First-principles data

Task: estimate the r2SCAN result for Sc3Hf4 in P63/m.
Answer: interstitial electron count per f.u. 0.03

Task: estimate the r2SCAN result for trigonal K₃Li₂RhF₉ in P3̄m1, No. 164.
Answer: conduction-band effective mass 22.00 m_0

Task: estimate the r2SCAN result for triclinic Fe₂RhIr₆ in P1̄, No. 2.
Answer: mean atomic volume 13.8 Å3/atom

Q: What does HSE06 give for trigonal KAcZn₂H₈ in P3̄, No. 147?
A: The calculated bandgap energy is 4.17 eV.

Task: estimate the r2SCAN result for monoclinic Gd₄O₄(BO₃)Cl in P2₁/c, No. 14.
Answer: b-axis hole effective mass 2.6 m_0 and mh* (10° from c*) 12 m_0

Task: estimate the r2SCAN result for orthorhombic Ir₆Zn₅Sn in Immm, No. 71.
Answer: plasma frequency 6.19 eV, root-mean-square Fermi velocity 8.46 ×10⁵ m/s, ρ0λ product 11.3 ×10⁻¹⁶ Ω m², lowest Drude plasma frequency 6.03 eV, plasma frequency along the direction where it is highest 6.45 eV and product of resistivity and electron mean free path along the most favourable axis 10.4 ×10⁻¹⁶ Ω m²

Q: What does r2SCAN give for tetragonal Ti₂VZn in P4/mmm, No. 123?
A: The bare Drude plasma energy is 1.98 eV, the smallest principal Drude plasma energy ħω_p is 1.67 eV, the lowest plasmon energy ħω_pl is 16.33 eV, the solar energy absorption of an opaque layer is 46 %, the daylight transmittance of a 10 nm film is 24 % and the width of the energy range where the principal components of Re ε differ in sign is 0.00 eV.

Task: estimate the r2SCAN+U shifted to the HSE06 gap result for triclinic Cs₂Fe(SO₄)₂·2H₂O in P1̄, No. 2.
Answer: refractive index (589 nm, 11° from c) 1.59, index of refraction at 51° to the b-axis for a wavelength of 589 nm 1.60 and n(589 nm) at 19° from the a axis 1.62

Task: estimate the r2SCAN result for Sr2MgPtO6 in Fm-3m.
Answer: fractional change in magnetic moment per fractional change in volume 0.59 and bulk modulus of elasticity 141 GPa

Task: estimate the r2SCAN result for cubic MnRu in Pm3̄m, No. 221.
Answer: incompressibility 206 GPa

Q: What does r2SCAN give for tetragonal CoB (cobalt monoboride) in I4₁/amd, No. 141?
A: The orbital-resolved DOS at EF for Co 3d (eV⁻¹ per Co atom) is 0.61 and the orbital-resolved DOS at EF for B 2p (eV⁻¹ per B atom) is 0.12.

Q: What does r2SCAN+rVV10 shifted to the HSE06 gap give for C14H4Cl2N2O6 in P21/c?
A: The refractive index extrapolated to infinite wavelength is 1.93, the electronic part of the relative permittivity (εel) is 3.73, the refractive index n (λ = 589 nm) is 2.03, the Δn (long-wavelength limit) is 0.395, the Δn(589 nm) is 0.468 and the V-number is 11.